Relaxed structures from a DFT study of Cu on Zn's site at the Zn core of the 30° Shockley partial in ZnS (F-43m)

They can include metastable forms and reference structures, such as a clean host or a free molecule. Learned potentials proposed many of the starting structures, and made any amorphous part.

The defect in the dipole's cell (CuS288Zn287, charge -1), relaxed in r2SCAN:
576
Lattice="20.4859 -18.6917 0.9476 19.2474 18.6917 -1.1336 0 0 15.2456" pbc="T T T"
Zn 12.668 9.68 -0.459
Zn 25.906 9.763 -0.526
S 12.691 12.033 -0.462
S 25.897 12.073 -0.488
S 21.557 5.833 -0.359
Zn 17.109 6.58 -0.36
Zn 23.739 6.636 -0.42
S 17.101 8.921 -0.396
S 23.715 8.956 -0.44
Zn 19.301 9.711 -0.392
S 19.314 12.045 -0.376
Zn 14.905 12.81 -0.391
Zn 21.517 12.846 -0.404
Zn 21.62 3.506 -0.273
S 21.55 15.175 -0.34
Zn 17.165 15.944 -0.305
S 24.033 -0.4 -0.071
Zn 19.615 0.386 -0.086
Zn 26.171 0.437 -0.103
Zn 12.995 0.327 -0.02
S 22.012 -3.501 0.093
Zn 17.563 -2.728 0.093
Zn 24.207 -2.739 0.115
S 15.394 -3.518 0.169
S 28.754 -3.444 0.221
Zn 28.743 -5.82 0.307
S 13.267 -6.653 0.357
Zn 11.036 -2.732 0.39
Zn 31 -2.721 0.534
Zn 8.857 -5.838 0.554
S 8.841 -3.542 0.638
S 35.435 -3.544 0.619
Zn 4.514 -2.708 0.742
Zn 35.558 0.361 0.739
S 4.581 -0.375 0.849
S 31.176 -0.388 0.773
S 37.756 -0.41 0.753
Zn 2.418 0.409 0.912
Zn 9.137 0.307 0.961
S 35.744 2.7 0.976
Zn 4.833 3.514 1.094
Zn 31.489 3.587 1.072
S 9.327 2.674 1.221
S 31.443 5.894 1.188
Zn 29.276 0.601 1.338
Zn 7.123 6.592 1.254
S 29.26 2.859 1.36
S 11.563 5.759 1.417
Zn 27.029 6.685 1.358
S 27.014 8.99 1.37
Zn 24.812 12.869 1.429
Zn 11.575 3.371 1.465
S 24.856 5.857 1.484
Zn 13.767 6.544 1.497
Zn 20.434 6.608 1.544
S 13.777 8.902 1.454
S 20.414 8.938 1.513
Zn 15.983 9.685 1.505
Zn 22.608 9.738 1.471
S 16.006 12.028 1.515
S 22.611 12.062 1.495
Zn 18.214 12.82 1.533
S 16.123 2.706 1.611
S 22.741 2.718 1.643
Zn 18.306 3.485 1.638
Zn 24.896 3.54 1.561
S 18.244 5.821 1.553
S 18.258 15.156 1.593
Zn 20.47 15.962 1.575
S 20.738 -0.399 1.834
S 27.316 -0.383 1.84
Zn 16.318 0.372 1.822
Zn 22.904 0.394 1.817
S 14.172 -0.413 1.89
S 23.085 -15.945 2.025
S 18.692 -3.507 2.006
S 25.359 -3.49 2.041
Zn 20.874 -2.731 1.987
Zn 18.691 -15.184 2.054
S 18.764 -12.848 2.128
S 25.376 -12.829 2.118
Zn 20.968 -12.058 2.101
S 20.989 -9.719 2.121
Zn 23.194 -8.946 2.127
S 16.559 -6.619 2.148
S 23.189 -6.602 2.092
Zn 18.746 -5.836 2.09
Zn 25.395 -5.843 2.129
Zn 14.263 -2.731 2.071
Zn 27.571 -2.744 2.083
Zn 14.406 -12.05 2.207
S 27.624 -9.737 2.194
Zn 16.584 -8.942 2.166
S 29.851 -6.612 2.231
S 14.393 -9.736 2.25
Zn 29.84 -8.98 2.283
Zn 12.16 -5.871 2.27
S 12.127 -3.583 2.259
Zn 9.973 -8.935 2.393
S 9.955 -6.633 2.443
Zn 32.078 -5.875 2.384
S 32.113 -3.523 2.443
Zn 34.35 -2.763 2.527
S 5.58 -3.506 2.634
Zn 7.795 -2.695 2.565
S 7.835 -0.388 2.747
S 34.479 -0.422 2.685
Zn 32.334 0.412 2.666
Zn 38.866 0.39 2.66
S 1.311 -0.391 2.809
Zn 5.705 0.406 2.759
Zn 34.688 3.505 2.884
S 5.931 2.746 3
S 32.477 2.727 2.993
Zn 8.202 3.435 3.111
Zn 30.352 6.674 3.102
S 8.222 5.807 3.168
Zn 28.131 3.63 3.262
S 28.142 5.921 3.255
Zn 10.448 6.544 3.305
S 10.456 8.916 3.255
Zn 25.905 9.763 3.286
S 12.692 12.034 3.349
S 25.897 12.073 3.324
S 12.767 2.666 3.414
S 14.912 5.801 3.414
Zn 23.738 6.636 3.392
S 17.101 8.921 3.415
S 23.715 8.956 3.372
Zn 12.669 9.679 3.352
Zn 19.301 9.711 3.419
S 19.314 12.045 3.435
Zn 14.909 12.802 3.421
Zn 21.517 12.846 3.408
S 26.011 2.746 3.476
Zn 14.956 3.452 3.495
Zn 21.619 3.506 3.54
S 21.557 5.833 3.453
Zn 17.11 6.58 3.452
S 21.55 15.175 3.471
Zn 17.175 15.938 3.506
S 19.445 2.714 3.558
S 10.935 -0.541 3.702
S 17.451 -0.401 3.743
S 24.025 -0.402 3.744
Zn 19.614 0.386 3.726
Zn 26.157 0.439 3.712
Zn 12.995 0.326 3.792
Zn 21.992 -15.171 3.933
S 22.01 -3.502 3.905
Zn 17.562 -2.728 3.905
Zn 24.204 -2.741 3.927
S 19.779 -15.965 3.955
S 22.064 -12.83 4.003
Zn 17.677 -12.061 4.038
Zn 24.28 -12.059 4.023
S 24.305 -9.71 4.037
Zn 19.881 -8.946 4.027
S 19.865 -6.612 3.999
S 26.528 -6.594 4.047
Zn 22.061 -5.841 3.991
S 15.394 -3.518 3.98
S 28.753 -3.444 4.031
S 15.477 -12.858 4.105
S 17.684 -9.731 4.067
Zn 26.522 -8.955 4.091
Zn 15.441 -5.836 4.056
Zn 28.743 -5.826 4.118
Zn 13.289 -8.959 4.164
S 13.267 -6.654 4.168
Zn 11.036 -2.732 4.201
S 11.079 -9.713 4.286
Zn 30.999 -2.766 4.342
Zn 8.857 -5.838 4.365
S 35.44 -3.546 4.434
S 8.84 -3.542 4.45
Zn 4.514 -2.707 4.553
S 31.188 -0.398 4.608
S 37.769 -0.413 4.565
Zn 35.594 0.379 4.595
S 4.581 -0.374 4.66
Zn 2.418 0.409 4.722
Zn 9.136 0.307 4.772
S 35.744 2.709 4.79
Zn 4.833 3.514 4.905
Zn 31.475 3.59 4.912
S 9.327 2.675 5.032
S 31.446 5.89 4.994
Zn 29.265 0.619 5.134
Zn 7.123 6.591 5.066
S 29.256 2.866 5.166
S 11.563 5.759 5.228
Zn 27.026 6.684 5.171
S 27.013 8.989 5.182
Zn 24.811 12.869 5.24
Zn 11.575 3.371 5.277
S 24.854 5.857 5.296
Zn 13.767 6.543 5.308
S 13.778 8.901 5.265
S 20.413 8.939 5.324
Zn 15.984 9.683 5.317
Zn 22.608 9.738 5.283
S 16.007 12.028 5.328
S 22.61 12.063 5.307
Zn 18.216 12.818 5.345
S 16.123 2.705 5.423
Zn 24.894 3.541 5.376
S 18.244 5.821 5.365
Zn 20.434 6.608 5.356
S 18.26 15.155 5.407
Zn 20.472 15.961 5.387
S 22.74 2.718 5.455
Zn 18.306 3.485 5.45
S 20.737 -0.4 5.647
S 27.327 -0.386 5.646
Zn 16.318 0.372 5.635
Zn 22.901 0.394 5.634
S 14.172 -0.413 5.702
S 23.084 -15.945 5.836
S 18.691 -3.507 5.818
Zn 20.873 -2.732 5.799
Zn 18.702 -15.18 5.866
S 18.763 -12.845 5.939
S 25.376 -12.829 5.93
Zn 20.969 -12.057 5.912
S 20.988 -9.718 5.932
Zn 23.194 -8.946 5.938
S 23.189 -6.601 5.903
Zn 18.745 -5.836 5.902
Zn 25.395 -5.844 5.941
S 25.361 -3.49 5.852
Zn 27.573 -2.752 5.901
Zn 14.263 -2.731 5.882
Zn 14.41 -12.05 6.019
S 27.624 -9.737 6.005
Zn 16.584 -8.942 5.977
S 16.558 -6.62 5.96
S 29.851 -6.613 6.043
S 14.392 -9.737 6.061
Zn 29.84 -8.983 6.095
Zn 12.16 -5.871 6.081
S 12.127 -3.584 6.071
Zn 9.972 -8.935 6.204
Zn 32.078 -5.882 6.198
S 9.954 -6.633 6.254
S 32.112 -3.524 6.255
Zn 34.353 -2.77 6.344
S 5.579 -3.506 6.446
Zn 7.794 -2.695 6.376
S 34.488 -0.424 6.502
Zn 32.355 0.424 6.534
Zn 38.874 0.391 6.478
S 1.316 -0.392 6.621
S 7.835 -0.388 6.559
Zn 5.704 0.406 6.571
Zn 34.695 3.515 6.708
S 5.931 2.746 6.812
S 32.482 2.735 6.812
Zn 8.201 3.435 6.923
Zn 30.352 6.672 6.915
S 8.222 5.807 6.979
Zn 28.13 3.628 7.088
S 28.143 5.918 7.066
Zn 10.448 6.543 7.117
S 10.456 8.915 7.067
Zn 25.904 9.764 7.097
S 25.897 12.073 7.135
S 12.767 2.666 7.225
S 14.912 5.801 7.226
Zn 23.736 6.637 7.205
S 17.1 8.921 7.227
S 23.714 8.956 7.183
Zn 12.669 9.676 7.164
Zn 19.3 9.711 7.231
S 12.692 12.031 7.161
S 19.313 12.045 7.248
Zn 14.909 12.801 7.235
Zn 21.517 12.846 7.22
S 26.012 2.742 7.287
Zn 14.955 3.452 7.306
S 21.556 5.833 7.264
Zn 17.109 6.58 7.263
S 21.55 15.175 7.284
Zn 17.174 15.937 7.321
S 19.445 2.714 7.37
Zn 21.619 3.506 7.353
S 10.935 -0.541 7.513
Zn 19.616 0.386 7.541
Zn 26.167 0.436 7.531
S 17.452 -0.401 7.556
S 24.032 -0.402 7.555
Zn 12.995 0.326 7.603
Zn 21.994 -15.171 7.746
S 22.01 -3.502 7.716
Zn 17.562 -2.728 7.717
Zn 24.205 -2.741 7.74
S 19.779 -15.964 7.768
S 22.063 -12.83 7.815
Zn 24.28 -12.059 7.834
S 24.305 -9.711 7.848
Zn 19.882 -8.945 7.839
S 19.865 -6.611 7.81
Zn 22.061 -5.84 7.802
S 15.394 -3.518 7.792
S 28.753 -3.447 7.844
S 15.479 -12.852 7.918
Zn 17.68 -12.058 7.852
S 17.684 -9.729 7.879
Zn 26.522 -8.956 7.903
S 26.528 -6.595 7.858
Zn 15.441 -5.836 7.868
Zn 28.742 -5.829 7.933
Zn 13.289 -8.96 7.976
S 13.267 -6.655 7.979
Zn 11.036 -2.732 8.012
S 11.08 -9.715 8.095
Zn 8.856 -5.838 8.177
S 35.439 -3.547 8.249
Zn 30.999 -2.771 8.162
S 8.84 -3.542 8.261
Zn 4.514 -2.707 8.365
S 31.193 -0.405 8.414
S 37.773 -0.414 8.376
Zn 35.602 0.379 8.428
S 4.581 -0.375 8.472
Zn 2.418 0.409 8.537
Zn 9.136 0.307 8.584
S 35.745 2.711 8.606
Zn 4.833 3.514 8.717
Zn 31.476 3.593 8.747
S 9.327 2.674 8.844
S 31.446 5.893 8.806
Zn 7.122 6.59 8.877
Zn 29.282 0.612 8.986
S 29.259 2.862 8.982
S 11.563 5.759 9.04
Zn 27.026 6.685 8.983
S 27.013 8.989 8.992
Zn 11.575 3.371 9.088
S 24.855 5.855 9.107
Zn 13.767 6.544 9.12
S 13.777 8.902 9.078
S 20.413 8.939 9.136
Zn 15.983 9.684 9.13
Zn 22.608 9.738 9.095
S 16.005 12.028 9.142
S 22.61 12.063 9.118
Zn 24.812 12.869 9.052
S 16.123 2.706 9.234
Zn 24.897 3.538 9.19
S 18.243 5.821 9.176
Zn 20.434 6.608 9.168
Zn 18.213 12.82 9.158
S 18.257 15.156 9.222
Zn 20.469 15.962 9.2
S 22.742 2.717 9.267
Zn 18.305 3.485 9.262
Zn 16.317 0.372 9.446
Zn 22.911 0.393 9.449
S 14.172 -0.413 9.513
S 20.744 -0.398 9.46
S 27.331 -0.389 9.46
S 23.083 -15.945 9.648
S 18.693 -3.506 9.629
Zn 20.875 -2.73 9.611
Zn 18.703 -15.179 9.683
S 25.376 -12.83 9.741
Zn 20.97 -12.057 9.725
S 20.988 -9.718 9.744
S 23.188 -6.601 9.715
Zn 18.746 -5.835 9.714
S 25.36 -3.49 9.663
Zn 27.574 -2.755 9.719
Zn 14.263 -2.731 9.693
S 18.764 -12.844 9.751
Zn 14.412 -12.048 9.839
S 27.623 -9.739 9.817
Zn 16.585 -8.941 9.79
Zn 23.194 -8.946 9.75
S 16.559 -6.619 9.771
Zn 25.394 -5.844 9.753
S 14.393 -9.736 9.873
Zn 29.839 -8.984 9.908
S 29.85 -6.616 9.856
Zn 12.16 -5.871 9.893
S 12.127 -3.584 9.882
Zn 9.972 -8.935 10.015
Zn 32.077 -5.884 10.012
S 9.955 -6.633 10.065
S 32.112 -3.533 10.066
Zn 34.348 -2.765 10.162
Zn 7.794 -2.695 10.188
S 5.58 -3.506 10.258
S 34.492 -0.425 10.316
Zn 38.869 0.391 10.299
S 1.313 -0.391 10.434
S 7.835 -0.388 10.37
Zn 5.704 0.406 10.383
Zn 32.358 0.421 10.382
Zn 34.693 3.508 10.534
S 5.931 2.746 10.623
S 32.482 2.736 10.633
Zn 8.201 3.435 10.734
Zn 30.353 6.675 10.73
S 8.222 5.806 10.791
Zn 28.136 3.631 10.907
S 28.143 5.922 10.875
Zn 10.447 6.544 10.928
S 10.456 8.914 10.879
Zn 25.906 9.763 10.909
S 25.897 12.073 10.946
S 12.767 2.666 11.037
S 14.912 5.801 11.038
Zn 23.738 6.636 11.016
S 17.101 8.921 11.038
S 23.715 8.956 10.994
Zn 12.668 9.68 10.977
Zn 19.3 9.711 11.043
S 12.689 12.032 10.977
Zn 14.904 12.809 11.048
Zn 21.517 12.846 11.031
S 26.016 2.741 11.098
Zn 14.955 3.452 11.118
S 21.557 5.833 11.075
Zn 17.109 6.58 11.075
S 19.313 12.045 11.059
S 21.55 15.175 11.095
Zn 17.164 15.943 11.134
S 19.446 2.715 11.181
Zn 21.62 3.506 11.163
S 10.935 -0.541 11.324
Zn 19.615 0.386 11.349
S 17.452 -0.4 11.366
S 24.047 -0.398 11.37
Zn 12.995 0.326 11.415
Zn 26.192 0.435 11.357
S 22.013 -3.5 11.528
Zn 17.563 -2.728 11.528
S 19.778 -15.964 11.582
Zn 21.992 -15.171 11.559
S 22.063 -12.83 11.627
Zn 24.279 -12.059 11.646
S 19.866 -6.61 11.621
Zn 22.063 -5.838 11.614
S 15.394 -3.517 11.603
Zn 24.208 -2.737 11.553
S 15.48 -12.854 11.733
Zn 17.679 -12.059 11.667
S 17.685 -9.729 11.69
S 24.304 -9.711 11.659
Zn 26.521 -8.957 11.715
Zn 19.883 -8.944 11.651
S 26.525 -6.598 11.67
Zn 15.442 -5.835 11.68
Zn 28.739 -5.829 11.746
S 28.746 -3.456 11.656
Zn 13.289 -8.958 11.789
S 13.267 -6.653 11.791
Zn 11.036 -2.733 11.824
S 11.08 -9.711 11.906
Zn 8.857 -5.838 11.988
Zn 30.992 -2.753 11.968
S 8.84 -3.542 12.073
S 35.433 -3.545 12.066
Zn 4.514 -2.707 12.177
S 31.193 -0.429 12.201
S 37.761 -0.411 12.189
S 4.581 -0.375 12.283
Zn 2.418 0.408 12.348
Zn 35.568 0.363 12.286
Zn 9.137 0.307 12.395
S 35.743 2.706 12.427
Zn 4.833 3.514 12.528
Zn 31.496 3.591 12.593
S 31.447 5.9 12.616
S 9.327 2.674 12.655
Zn 7.123 6.591 12.689
Zn 29.35 0.628 12.813
S 29.263 2.877 12.792
Zn 27.03 6.683 12.795
S 27.014 8.989 12.804
Zn 11.575 3.371 12.9
S 11.563 5.759 12.851
S 24.857 5.856 12.918
Zn 13.767 6.544 12.931
S 13.777 8.901 12.889
S 20.414 8.938 12.947
Zn 15.983 9.685 12.94
Zn 22.608 9.738 12.905
S 22.611 12.062 12.929
Zn 24.812 12.869 12.863
S 16.123 2.706 13.045
Zn 24.899 3.539 12.998
S 18.244 5.821 12.987
Zn 20.434 6.608 12.978
S 16.006 12.028 12.952
Zn 18.213 12.821 12.968
S 18.257 15.156 13.03
Zn 20.468 15.961 13.01
S 22.742 2.718 13.076
Zn 18.306 3.485 13.073
S 14.172 -0.413 13.324
S 20.741 -0.398 13.268
S 27.37 -0.369 13.284
Zn 16.318 0.372 13.257
Zn 22.907 0.394 13.253
S 18.693 -3.506 13.44
Zn 20.875 -2.73 13.421
S 23.084 -15.945 13.459
Zn 18.691 -15.183 13.497
Zn 20.969 -12.057 13.536
S 23.191 -6.599 13.526
Zn 18.747 -5.835 13.525
S 25.366 -3.484 13.475
Zn 14.263 -2.731 13.505
Zn 27.58 -2.736 13.527
S 18.765 -12.846 13.564
S 25.376 -12.83 13.552
S 20.99 -9.718 13.555
S 27.624 -9.739 13.628
Zn 16.586 -8.94 13.602
Zn 23.195 -8.944 13.562
S 16.559 -6.618 13.582
Zn 25.397 -5.838 13.564
Zn 14.41 -12.047 13.652
S 14.394 -9.733 13.684
Zn 29.84 -8.981 13.719
S 29.851 -6.615 13.667
Zn 12.161 -5.87 13.704
S 12.127 -3.583 13.693
Zn 9.973 -8.935 13.827
Zn 32.075 -5.863 13.823
S 9.955 -6.633 13.876
S 32.107 -3.522 13.881
Zn 7.795 -2.695 13.999
Zn 34.341 -2.707 13.969
S 5.58 -3.507 14.069
S 34.403 -0.399 14.121
Cu 32.243 0.425 14.106
Zn 38.866 0.385 14.104
S 1.313 -0.392 14.245
S 7.835 -0.388 14.182
Zn 5.704 0.406 14.194
Zn 34.644 3.501 14.337
S 5.931 2.746 14.435
S 32.478 2.696 14.441
Zn 8.202 3.435 14.546
Zn 30.357 6.673 14.539
S 8.222 5.807 14.602
Zn 28.14 3.626 14.712
S 28.145 5.921 14.689
Zn 10.448 6.544 14.74
S 10.456 8.915 14.69
S 12.767 2.666 14.848
S 14.912 5.801 14.849
S 26.014 2.746 14.909
Zn 14.955 3.452 14.929
S 19.446 2.714 14.992
S 10.935 -0.541 15.135
S 17.451 -0.401 15.177
S 19.781 -15.967 15.392
Zn 21.992 -15.172 15.369
S 22.064 -12.831 15.438
S 19.866 -6.61 15.433
Zn 22.062 -5.839 15.425
S 15.481 -12.854 15.543
Zn 17.675 -12.06 15.476
Zn 24.28 -12.059 15.457
S 17.686 -9.729 15.502
S 24.305 -9.71 15.471
Zn 26.522 -8.954 15.525
Zn 19.882 -8.945 15.462
S 26.529 -6.594 15.481
Zn 15.442 -5.835 15.491
Zn 13.289 -8.958 15.599
S 11.08 -9.712 15.719
